Calculated properties

4H-SiC (space group P63mc), (H_i–O_i) defect complex, ground-state configuration in each charge state / DD-r²SCAN (remark: not checked against measurements) / transition level above valence band (+1/-1) 2.55 eV / pressure coefficient of the transition level's height above the valence band (+1/-1) 4 meV/GPa / pressure coefficient of the transition level's depth below the conduction band (+1/-1) -1 meV/GPa
the gas-phase dissociative electron attachment e⁻ + Bi(vinyl)2 → Bi(vinyl)⁻ + C2H3 / r²SCAN-D4//ωB97X-D3(BJ) (remark: not checked against measurements) / thermochemical threshold energy at 0 K 0.88 eV
formation of Al(N(CH3)2)* and F* from Al(N(CH3)2)F* on the Al-terminated (100) facet of RuAl / rev-vdW-DF2 (remark: this method missed its lab check) / activation barrier from the adsorbed reactant 0.79 eV
InGaZnO4 (space group P2/m), interstitial H next to interstitial O, with its cations ordered, net spin 1 μB at charge 0 and 0 μB at charge -1 / HSE06 hybrid DFT (remark: one charge is never the lowest (negative U)) / mass-weighted displacement ΔQ between the charge states (0/-1) 6.08 amu^½ Å / largest displacement of an atom between the charge states (0/-1) 0.54 Å